r2SCAN predicts that HfFeNiAl (F-43m) (remark: metallic, and in good metals electrons carry most of the heat) has a bulk over shear modulus of 1.83, a longitudinal sound speed of 5.32 km/s, a transverse sound speed of 3.00 km/s, a mean sound speed of 3.33 km/s, a Debye temperature of 413 K and a minimum lattice thermal conductivity of 1.1 W/(m K). r2SCAN gives Sc2CoCu (P4/mmm) a states at the Fermi level per eV per atom of its element (Sc 3d) of 0.66, a states at the Fermi level per eV per atom of its element (Co 3d) of 0.34 and a states at the Fermi level per eV per atom of its element (Cu 3d) of 0.15. r2SCAN gives Ta2NbAu (Cmmm) an absorption of a small sphere in water (400 to 700 nm) of 15 μm²/μm³ and an absorption of a small sphere in water (700 to 1350 nm) of 3.5 μm²/μm³. r2SCAN predicts that KCu2(SO4)2(OH)2 (C2/m) has an elastic constant (C46) of 3.3 GPa. r2SCAN predicts that Rh4ZnB3 (Pmmm) has a volume of 11 Å³ per atom. r2SCAN gives Rh6Ir2Zn (C2/m) a nearest neighbours (Rh–Ir) of 2.66 Å and a nearest neighbours (Rh–Zn) of 2.66 Å. r2SCAN predicts that BaPbBe2F8 (C2/m) has a hole mass (along b) of 3.8 m_e and a hole mass (at 17° from the normal to the ab plane) of 33 m_e. r2SCAN+rVV10 predicts that BaZnSiS4 (Fdd2) has a gap slope with pressure of 7.0 meV/GPa, a computed gap slope with log volume of -0.29 eV, a computed least direct gap slope with log volume of -0.02 eV and a hydrostatic bulk modulus of 41.6 GPa. r2SCAN+rVV10 shifted to the HSE06 gap predicts that C6H8Cl8N4Pt (Pnnm) has a refractive index at long wavelengths of 1.85, an electronic permittivity of 3.43, a refractive index at 589 nm of 1.91, a birefringence at long wavelengths of 0.169, a birefringence at 589 nm of 0.176 and a Abbe number of 19. r2SCAN gives LaRhAsO (P4/nmm) a colour CIELAB (L*) of 69, a colour CIELAB (a*) of -5, a colour CIELAB (b*) of 4 and a colour CIELAB (C*) of 6. r2SCAN predicts that Rh8Sn (I4/mmm) has a colour CIELAB (L*) of 88, a colour CIELAB (a*) of 1, a colour CIELAB (b*) of 1 and a colour CIELAB (C*) of 1. r2SCAN gives Y3Mg2RhIr2In (Amm2) a states at the Fermi level per eV per atom of its element (Y 4d) of 0.77, a states at the Fermi level per eV per atom of its element (Rh 4d) of 0.41, a states at the Fermi level per eV per atom of its element (Ir 5d) of 0.41, a states at the Fermi level per eV per atom of its element (In 5s) of 0.077 and a states at the Fermi level per eV per atom of its element (In 5p) of 0.72. r2SCAN gives CaZn4Ge2 (P2/m) (remark: metallic, and in good metals electrons carry most of the heat) a bulk over shear modulus of 2.42, a longitudinal sound speed of 4.32 km/s, a transverse sound speed of 2.23 km/s, a mean sound speed of 2.50 km/s, a Debye temperature of 285 K and a minimum lattice thermal conductivity of 0.72 W/(m K). HSE06 predicts that Ag8SeF6 (R-3) has a computed band gap of 0.8 eV. r2SCAN shifted to the HSE06 gap gives GdBi3V4O16 (C222) a refractive index at 589 nm (along a) of 2.48, a refractive index at 589 nm (along b) of 2.23 and a refractive index at 589 nm (along c) of 2.23. r2SCAN predicts that Ca2PN3 (Cmce) has an electron mass (along b) of 0.41 m_e, an electron mass (along c) of 0.67 m_e and an electron mass (along a) of 1.1 m_e. r2SCAN gives Rh2Te (P-62m) a permittivity at 633 nm (ε1) of 1.0 and a permittivity at 633 nm (ε2) of 21. r2SCAN predicts that CeCoSi (P4/nmm) has an elastic constant (C11) of 155 GPa, an elastic constant (C12) of 24.8 GPa, an elastic constant (C13) of 50.1 GPa, an elastic constant (C33) of 97.5 GPa, an elastic constant (C44) of 29.6 GPa and an elastic constant (C66) of 66.7 GPa. r2SCAN predicts that LaBC (P212121) has a mean Bader basin volume (La) of 21.4 Å³, a mean Bader basin volume (B) of 7.9 Å³ and a mean Bader basin volume (C) of 17.7 Å³. r2SCAN gives the 121Sb Mössbauer spectrum of Ni5Sb (Cmmm) an isomer shift against InSb (Sb) of 3.15 mm/s, a quadrupole coupling (Sb) of -0.81 mm/s, a field gradient Vzz (Sb) of 1.84 ×10²¹ V/m² and a field gradient's asymmetry (Sb) of 0.06. r2SCAN+rVV10 gives Ba2FeSbSe5 (Pnma) an elastic constant (C11) of 63.9 GPa, an elastic constant (C12) of 16.2 GPa, an elastic constant (C13) of 15.5 GPa, an elastic constant (C22) of 56.3 GPa, an elastic constant (C23) of 27.8 GPa and an elastic constant (C33) of 41.6 GPa. r2SCAN predicts that strontium nitride (Ia-3) has a bulk over shear modulus of 2.31, a longitudinal sound speed of 4.54 km/s, a transverse sound speed of 2.38 km/s, a mean sound speed of 2.66 km/s, a Debye temperature of 278 K and a minimum lattice thermal conductivity of 0.64 W/(m K). r2SCAN predicts that V2WMo2 (C2/m) has an interband ε2 (3 eV) of 21 and an interband ε2 (5 eV) of 18. r2SCAN+rVV10 shifted to the HSE06 gap predicts that C17H13NO3 (P-1) has a refractive index at long wavelengths of 2.00, an electronic permittivity of 3.98, a refractive index at 589 nm of 2.37, a birefringence at long wavelengths of 0.893, a birefringence at 589 nm of 1.645 and an onset of direct absorption at 1 per μm of 2.51 eV.